Task: estimate the DFT-PBEsol result for Lu2Pt5Si2 (P4/mmm).
Answer: density of states within about 0.2 eV of the Fermi level 0.330 states/eV per atom, shear modulus (Hill average) 69.45 GPa, Young's modulus (Hill average) 185.3 GPa, elastic constant C11 252.9 GPa, elastic constant C12 129.1 GPa and elastic constant C13 157.0 GPa

Task: estimate the DFT-HSE06 result for ZrS (P4/nmm).
Answer: density of states within about 0.2 eV of the Fermi level 0.506 states/eV per atom and mean Fermi velocity 6.222 10⁵ m/s

Q: What does DFT-r2SCAN give for MgHg2S3 (P-3m1) (on the lattice of MgHg2Se3) (remark: doubtful: the average over energy may be far from the value at the Fermi level itself, and can even change the other way)?
A: The density of states within about 0.2 eV of the Fermi level is 0.348 states/eV per atom.

Q: What does r2SCAN+rVV10 give for Hf6CoTe2 (P-62m)?
A: The density of states within about 0.2 eV of the Fermi level is 0.498 states/eV per atom.

Task: estimate the HISS+SOC result for YPt2B2C (I4/mmm) (+2% uniaxial strain along [001], other dimensions held).
Answer: density of states within about 0.2 eV of the Fermi level 0.270 states/eV per atom

Task: estimate the DFT (LDA) result for Y2Ru3Cu (R-3m).
Answer: density of states within about 0.2 eV of the Fermi level 1.079 states/eV per atom

Q: What does DFT-r2SCAN give for WMo3VC5 (Amm2) (-2% [001] uniaxial strain)?
A: The density of states within about 0.2 eV of the Fermi level is 0.360 states/eV per atom, the energy relative to the unstrained cell is 6.360 meV/atom and the uniaxial stress, positive in tension is -10.09 GPa.

Task: estimate the DFT-r2SCAN result for Cs2LiVI6 (P-3m1) (+3% uniaxial strain along [0001]).
Answer: density of states within about 0.2 eV of the Fermi level 0.543 states/eV per atom, spin polarisation near the Fermi level 99.96 %, largest spin moment on one atom 2.053 μB, energy relative to the unstrained cell 2.515 meV/atom and uniaxial stress, positive in tension 0.639 GPa

Task: estimate the DFT-HSE06 result for Ba2RuHgN (P4/mmm).
Answer: density of states within about 0.2 eV of the Fermi level 0.486 states/eV per atom, shear modulus (Hill average) 30.08 GPa, Young's modulus (Hill average) 77.31 GPa, elastic constant C11 94.74 GPa, elastic constant C12 16.00 GPa and elastic constant C13 27.33 GPa

Task: estimate the MVS result for L12 NbAl3.
Answer: density of states within about 0.2 eV of the Fermi level 0.556 states/eV per atom and mean Fermi velocity 6.027 10⁵ m/s

Q: What does DFT (LDA) give for ZnO (Pm-3m)?
A: The density of states within about 0.2 eV of the Fermi level is 0.262 states/eV per atom and the mean Fermi velocity is 1.477 10⁵ m/s.

Task: estimate the r2SCAN-L result for InGaAl2Sb4 (P222) (+3.38% shear strain between [010] and [100]).
Answer: density of states within about 0.2 eV of the Fermi level 0.370 states/eV per atom

Q: What does r2SCAN+rVV10 give for Co3Pd2Pt3 (P3m1)?
A: The density of states within about 0.2 eV of the Fermi level is 0.892 states/eV per atom, the spin polarisation near the Fermi level is -61.27 %, the largest spin moment on one atom is 2.204 μB and the orbital moment of the most magnetic element is 0.092 μB.

Q: What does DFT-PBEsol give for RuCrSb2 (Pmc21)?
A: The density of states within about 0.2 eV of the Fermi level is 0.524 states/eV per atom, the spin polarisation near the Fermi level is -21.59 % and the largest spin moment on one atom is 2.667 μB.

Q: What does DFT-r2SCAN give for Cd2GeO4 (I4/mmm) (on the lattice of Pb2GeO4)?
A: The density of states within about 0.2 eV of the Fermi level is 0.052 states/eV per atom.

Q: What does r2SCAN+D3(BJ) give for BaGe2 (P-3m1) (on the lattice of BaSi2)?
A: The density of states within about 0.2 eV of the Fermi level is 0.116 states/eV per atom.